Computed values

Crystal & Space group & Theory & Θ$_D$ (elastic) [K] \\
\hline
BeGa2Te3Se & P1 & PET-OMAD-S (machine-learned potential) & 237.3 \\
In$_3$AlSbAs$_3$ & Cm, monoclinic & PET-OMat-S (machine-learned potential) & 241.4 \\
TaNbN2 & Pmma & PBEsol & 647.2 \\
WTa$_2$Pt & P4/mmm, tetragonal & LDA & 285.2 \\
MgCd$_4$Hg$_3$S$_8$ & P3m1, trigonal & PBEsol & 198.8 \\
Nb2IrZn & P4/mmm & PBEsol & 371.9 \\
YAgGa & P63/mmc & PBEsol & 310.2 \\
Y3Co2Ga & P4/mmm & HSE06 & 353.4 \\